Simulation summary

Compound, Symmetry, Case, Functional, Remark, Work function [eV]
CrCoP, Pnma, "(001) surface, 13.1 Å film", TM, -, 4.36
(101)-oriented V5Ir4Pt surface, P4/mmm, 10.7 Å thin film, r²SCAN, -, 4.29
(110)-oriented ZrCuGa surface, F-43m, 12.5 Å thin film, r²SCAN, -, 3.95
(100)-oriented Fe2CoPt surface, I-4m2, 3.6 Å thin film, PBEsol, -, 4.56
Ca3MnGa3Ge2, -, "(10-10) thin film, film thickness ~12 Å, plane indexed on the ordered lattice, Y replacing the outermost Ca atoms", r²SCAN, -, 3.07
(10-10)-oriented MgVN2 surface, R-3m, 5.8 Å thin film, r²SCAN, -, 4.05
Y2Pt6Si, R-3m, "(0001) surface, 11.5 Å film", PBEsol, doubtful, 5.00
LaIrAs2, -, "(11-20) film, about 10 Å thick (on the ordered crystal's own axes)", PBEsol, -, 3.83
Pt2Cu3Al2, R3m, "(11-20) surface, 6.9 Å film", r²SCAN, -, 4.65
(001)-oriented Sb5Se8 surface, F-43m, 5.8 Å thin film, HSEsol, -, 4.84
TaW5, C2/m, "(110) surface, 6.0 Å film", r2SCAN+SOC, -, 4.19
Ir2Si, Pnma, "(010) surface, 8.0 Å film", HSE06, -, 5.09
(100)-oriented BaMg2PtAu surface, I4mm, 8.7 Å thin film, r²SCAN, -, 3.20
TaMoSe4, Cm, "sheet, 2 layers", rVV10, -, 5.37
Sc3AuIn2, P4/mmm, "(110) surface, 9.4 Å film", r²SCAN, -, 3.86
(101)-oriented Nb4Sn3 surface, I4/mmm, 10.6 Å thin film, LDA, -, 3.95
HfZrSeTe3, Cm, "sheet, 2 layers", r²SCAN, -, 4.92
rubidium superoxide, -, "(100) thin film, approx. thickness 10 Å, Ba instead of the outermost Rb", PBEsol+D3(BJ), doubtful, 3.58
(110)-oriented Hf3RuPd2 surface, P4/mmm, 6.8 Å thin film, PBEsol, -, 4.10
(001)-oriented ScPtAl surface, Pnma, 11.3 Å thin film, r²SCAN, -, 3.58
InGaTe, -, "(11-20) film, about 8 Å thick, with Y for the outermost In", r²SCAN, -, 4.11
PtFeO2, -, "(11-20) film, about 8 Å thick (on the ordered crystal's own axes)", PBEsol, -, 4.62
(110)-oriented V5Sb4 surface, I4/m, 13.8 Å thin film, PBEsol, -, 4.35
FeIrPt6, I4/mmm, "(100) surface, 7.7 Å film", r²SCAN, -, 5.38
(10-10)-oriented Y2FeCo3 surface, P6_3/mmc, 13.2 Å thin film, PBEsol, -, 2.92
HfWN, P3m1, "(11-20) surface, 7.8 Å film", HSE06, -, 3.22
(100)-oriented NaFeP surface, P4/nmm, 11.3 Å thin film, PBEsol, -, 3.48
(11-20)-oriented Ni2AuSn4 surface, R-3m, 10.5 Å thin film, LDA, -, 4.72
(010)-oriented TaSn2 surface, Fddd, 4.9 Å thin film, r²SCAN, -, 4.21
LaRhAl2, -, "(001) thin film, film thickness ~11 Å, plane indexed on the ordered lattice, Sn replacing the outermost Al atoms", r²SCAN, -, 4.20
(010)-oriented WIrRh surface, P2_1/m, 6.5 Å thin film, r2SCAN+SOC, -, 5.02
(010)-oriented Sr2Au2Sb surface, Immm, 9.9 Å thin film, BLYP, -, 2.88